DFT results

cubic TbMg(100) deposited on tetragonal Cu2CdGeTe4(001) / r2SCAN+rVV10 (remark: this method failed a lab check: work of separation) / interfacial work of separation: 2.93 J/m²
amorphous Sc0.8Nd0.2O1.29N0.14 on 4H-SiC / r2SCAN with hybrid band edges (remark: a learned potential made the glass; 4f levels left out) / valence band offset (hole barrier): 1.186 eV